[PET-OMAD-S (machine-learned potential)] MgZr5Zn4 (P4/mmm), (101) surface, 13.0 Å film: surface energy = 1.69 J/m^2
[HSE] Sc₅Ag₄Zn intermetallic (#123), (110)-oriented surface, 7.2 Å film (remark: doubtful: it includes the strain energy of another functional's geometry): surface energy = 1.30 J/m^2
[HSEsol] platinum tin telluride (PtSnTe) (#29), (100)-oriented surface, 9.7 Å film (remark: doubtful: it includes the strain energy of another functional's geometry): surface energy = 0.93 J/m^2
[HSE] cadmium mercury telluride (CdHgTe₂) (#156), (112̄0)-oriented surface, 6.9 Å film: surface energy = 0.16 J/m^2
[HSE] potassium cadmium zinc arsenide (KCd₂Zn₂As₃) (#166), (112̄0)-oriented surface, 4.2 Å film: surface energy = 0.38 J/m^2
[SevenNet-0 (machine-learned potential)] silver zinc indium selenide (AgZnInSe₃) (#8), (010)-oriented surface, 4.1 Å film: surface energy = 0.19 J/m^2
[r2SCAN+SOC] niobium palladium silicide (Nb₂PdSi₂) (#127), (100)-oriented surface, 15.9 Å film (remark: doubtful: it includes the strain energy of another functional's geometry): surface energy = 2.47 J/m^2
[MACE-MPA-0 (machine-learned potential)] Co (#225), (110)-oriented surface, 8.6 Å film: surface energy = 2.63 J/m^2; vs experiment: Co (Fm-3m): mean surface energy 2.282 J/m² (high temperature, near melting point)
[SevenNet-0 (machine-learned potential)] lanthanum lutetium oxide (LaLuO₃) (#156), (112̄0)-oriented surface, 3.7 Å film: surface energy = 0.86 J/m^2
[r²SCAN] NiCu₄Al₂ intermetallic (#160), (112̄0)-oriented surface, 4.0 Å film: surface energy = 1.69 J/m^2
[GGA-PBEsol] yttrium carbide (Y₃C₂) (#164), (112̄0)-oriented surface, 7.2 Å film: surface energy = 1.48 J/m^2
[HSE] cesium potassium chloride (CsK₂Cl₃) (#71), (010)-oriented surface, 13.1 Å film: surface energy = 0.09 J/m^2
[GAM] SnGe3 (R-3), (11-20) surface, 15.5 Å film (remark: doubtful: it includes the strain energy of another functional's geometry): surface energy = 0.44 J/m^2
[LDA] yttrium hafnium antimonide (YHfSb) (#129), (100)-oriented surface, 8.5 Å film: surface energy = 1.73 J/m^2
[r2SCAN+D3(BJ)-ATM] cadmium mercury telluride (CdHg₃Te₄) (#160), (112̄0)-oriented surface, 6.9 Å film (remark: doubtful: it includes the strain energy of another functional's geometry): surface energy = 0.28 J/m^2
[r²SCAN] Mg5STe4 (I-4m2), (100) surface, 9.0 Å film (remark: doubtful: the cells may differ in a second way, such as a distortion that only some of them made, so their differences needn't come from the stated change): surface energy = 0.39 J/m^2
[r²SCAN] Rh₄Co intermetallic (#12), (001)-oriented surface, 11.2 Å film: surface energy = 2.38 J/m^2
[r2SCAN+D3(BJ)] AlInNSb (#156), (112̄0)-oriented surface, 7.8 Å film (remark: doubtful: it includes the strain energy of another functional's geometry): surface energy = 0.32 J/m^2
[WC] La₆NSe₃S₂ (#12), (010)-oriented surface, 6.1 Å film (remark: doubtful: it includes the strain energy of another functional's geometry): surface energy = 1.04 J/m^2
[HSE] L12 InPt₃, (111)-oriented surface, 4.6 Å film (remark: doubtful: it includes the strain energy of another functional's geometry): surface energy = 1.54 J/m^2
[mBEEF] MgZrPd2 (Fm-3m), (110) surface, 4.6 Å film: surface energy = 1.33 J/m^2
[BLYP] BaNiCu₂ intermetallic (#166), (112̄0)-oriented surface, 4.2 Å film (remark: doubtful: it includes the strain energy of another functional's geometry): surface energy = 0.84 J/m^2
[GGA-PBEsol] SrCF (#12), (010)-oriented surface, 8.1 Å film: surface energy = 0.65 J/m^2
[LDA] manganese iron germanide (MnFe₆Ge₆) (#191), (101̄1)-oriented surface, 11.3 Å film (remark: doubtful: it includes the strain energy of another functional's geometry): surface energy = 1.88 J/m^2